{"compound": "hexagonal MoAs", "space_group": "P63/mmc", "method": "r²SCAN", "density of states within about 0.2 eV of the Fermi level [states/eV per atom]": 0.461}
{"compound": "orthorhombic MoWTaP3", "space_group": "Amm2", "system": "+2.4% uniaxial strain along [100]", "method": "GGA-PBEsol", "lattice constant a [Å]": 3.291, "lattice constant b [Å]": 3.210, "lattice constant c [Å]": 16.71, "density [g/cm³]": 10.42, "mean distance to the nearest neighbour [Å]": 2.473, "shortest distance from W to its first shell of neighbours [Å]": 2.465}